rev-vdW-DF2 predicts that ordered Sn0.5Ge0.5O in Cmc21, no. 36 has an a of 4.700 Å, a b-axis length of 4.900 Å, a c-axis lattice parameter of 11.47 Å, a volumetric mass density of 5.615 g cm⁻³ and a mean nearest-neighbour distance of 1.985 Å.
PBE+SOC gives Al4AsSb3 in R3m (remark: doubtful: the gap is so narrow that the bands may be inverted) an effective mass of electrons of 0.10 mₑ.